Y3PdZn2 in P-3m1 was studied in r²SCAN, where its electronic DOS in a window of about ±0.2 eV centered on the Fermi energy equals 0.513 states/eV per atom.

Within GGA-PBEsol, ZrRu2Si in Fm-3m (lattice parameters set to TiRu2Si values) is found to have a calculated smallest direct gap of 0.321 eV.